Calculated properties

According to DD-PBE0 on HSE06 geometries, a Mg_B-Mg_B pair in cubic BN (charge -1, spin 1/2, about C2v symmetry, nucleus: N with 4 B at 1.55 to 1.57 Å, 5.15 Å from the atom with the most spin, mean of 2 alike) has an isotropic ¹⁴N hyperfine coupling a of 1.45 MHz, an axial ¹⁴N hyperfine coupling b (A∥ = a + 2b) of 0.82 MHz, a quadrupole coupling eQVzz/h of ¹⁴N of -0.27 MHz and a net spin on the atom (in its Voronoi cell) of 0.012 electrons.